Calculated properties

CuAu(101) on HfO2(101) (tetragonal zirconia structure) by r2SCAN+rVV10 -> film–substrate separation 1.99 angstrom
Bi (0001)/BN (0001) (layered boron nitride type) interface by r2SCAN+rVV10 -> film–substrate separation 3.69 angstrom